DFT results

MgHgZn2Se4 (I-42m)
functional: r2SCAN+rVV10
theoretical Eg: 1.45 eV

ordered HgSe0.75S0.25 (P-4m2, no. 115)
functional: r2SCAN+rVV10
elongation of the Wulff shape: 1
flatness of the minimum-surface-energy crystal shape: 1.01
Wulff area ratio A_{hkl}/A_total for the dominant form: 46 %
area-averaged γ of the equilibrium crystal shape (ECS): 0.27 J/m^2
formation energy at a particle size of 5 nm: -0.154 eV per atom
sphericity of the Wulff shape: 0.89